formula & symmetry & system & method & result \\
\hline
ordered Mg0.5Cd1.5TaPd9 & I4mm, no. 107 & - & PET-OMAD-S (machine-learned potential) & mean atomic volume 15 Å³/atom \\
Cs2NaVClF5 & I4mm, no. 107 & FM spin arrangement & HSE06 & theoretical Eg 3.6 eV \\
CuInBr4 & I-4, no. 82 & - & HSE06 & mass density 3.923 g/cc; average nearest-neighbor distance 2.488 Å; a-axis length 6.164 Å; cell length c 11.10 Å; mean distance d_avg of the 4 nearest atoms from the In site 2.533 Å \\
In6GaP2Sb5 & R3m, no. 160 & under 1.5 GPa pressure & PET-OMat-S (machine-learned potential) & mean atomic volume 32 Å³/atom \\
YCoGa5 & P4/mmm, no. 123 & ε_biax = +0.75% in the (001) plane & PBEsol & density of states within about 0.2 eV of the Fermi energy 0.275 states/eV per atom; ΔE vs. the undeformed cell 0.978 meV per atom; mean in-plane stress (negative in compression) 1.463 GPa \\
AgInSeS & R3m, no. 160 & - & RPA@r2SCAN & heat of formation -0.5 eV atom⁻¹ \\
Cd3PbS2Te2 & Pm, no. 6 & lattice parameters set to Cd3HgS2Te2 values & HSE06 & theoretical Eg 0.7 eV \\
NpP & P6_3/mmc, no. 194 & - & PBEsol & mean atomic volume 21 Å³/atom \\